DFT results

| Compound | Space group | Case | Theory | Remark | Result |
|---|---|---|---|---|---|
| monoclinic In$_3$Rh$_2$La$_3$(010) surface | C2/m, #12 | 9.6 Å film | r2SCAN | - | mean nearest-neighbor separation 2.742 Å; film thickness (nucleus to nucleus) 7.453 Å; shortest nearest-neighbor distance 2.455 Å |
| Mo3Al2C | P4132 | Cd substituting for Al, 1 in 8 | PBEsol | - | density of electronic states g(E) within roughly 0.4 eV on either side of the Fermi level 0.633 states/eV per atom |
| tetragonal W$_7$Ti | P4/mmm, #123 | - | HSE06 | - | density of electronic states g(E) within roughly 0.4 eV on either side of the Fermi level 0.342 states/eV per atom |
| rhombohedral Hf$_2$AsP(11$\bar{2}$0) surface | R3m, #160 | 10.9 Å film | r2SCAN | - | density of electronic states g(E) within roughly 0.2 eV on either side of the Fermi level 0.459 states/eV per atom |
| MgTi3C | Pm-3m | Pb substituting for Mg, 1 in 7 | LDA | doubtful: it includes the strain energy of another functional's geometry | energy of substitution -1.35 eV |
| orthorhombic Cs$_2$GeF$_2$Br$_3$Cl | Fmm2, #42 | - | rMS-RPBEl | doubtful: it includes the strain energy of another functional's geometry | E$_{form}$ -1.64 eV/atom |
| Pt6AuGa | P4/mmm | neutral Pt vacancy (next to 4 Au and 8 Pt), 32-atom cell | HSEsol | - | density of electronic states g(E) within roughly 0.4 eV on either side of the Fermi level 0.671 states/eV per atom |
| rhombohedral BiPt$_2$Se$_3$ | R$\bar{3}$m, #166 | neutral Pt vacancy (6-fold site), 48-atom cell | r2SCAN+D3(BJ) | - | density of electronic states g(E) within roughly 0.4 eV on either side of the Fermi level 0.348 states/eV per atom |